At the r2SCAN+U level, Rb3VOF5 (I4mm, no. 107) shows a closest V–O contact distance of 1.65 Å, a closest V–F contact distance of 1.93 Å and a closest Rb–F contact distance of 2.59 Å.
According to DFT-r2SCAN, K2Cr2PuS6 (C2/m, no. 12) has a closest Cr–S contact distance of 2.44 Å, a closest Pu–S contact distance of 2.68 Å and a closest K–S contact distance of 3.12 Å.
At the r2SCAN+U+rVV10 level, FeSn2F6 (P-1, no. 2) shows a closest Fe–F contact distance of 2.02 Å and a closest Sn–F contact distance of 2.21 Å.
According to r2SCAN+rVV10, LaTbNBr3 (C2/m, no. 12) has a closest Tb–N contact distance of 2.24 Å, a closest La–N contact distance of 2.44 Å, a closest Tb–Br contact distance of 2.92 Å and a closest La–Br contact distance of 3.03 Å.